ZrGaAl (Pmma) by HSE06 hybrid DFT → ΔEf -0.5 eV per atom
NbRu5Si4 (P4/mmm) by r2SCAN meta-GGA → ΔEf -0.6 eV per atom
AgLi2LaP2 (P-3m1) by HSE06 hybrid DFT → ΔEf -0.9 eV per atom
MgLu2Zn (P4/mmm) by r2SCAN meta-GGA → ΔEf -0.2 eV per atom
HgSn2Se2Te (P3m1) by r2SCAN meta-GGA → ΔEf -0.3 eV per atom
orthorhombic CuGeO3 by rVV10 (remark: not the ground state) → ΔEf -1.3 eV per atom
KMgCuSe2 (P2/c) by rev-vdW-DF2 (remark: doubtful: it includes the strain energy of another functional's geometry) → ΔEf -0.9 eV per atom
VSi5C6 (P3m1) by r2SCAN meta-GGA → ΔEf -0.2 eV per atom
PbGa2S2Se2 (Cccm) by DFT (PBEsol) → ΔEf -0.6 eV per atom
Nb4AlGeC2 (P-6m2) by r2SCAN meta-GGA → ΔEf -0.6 eV per atom
Zn4SnTe5 (R-3m) by DFT-LDA (remark: doubtful: it includes the strain energy of another functional's geometry) → ΔEf -0.2 eV per atom
SnHg4S2Te3 (Cm) by r2SCAN meta-GGA → ΔEf -0.1 eV per atom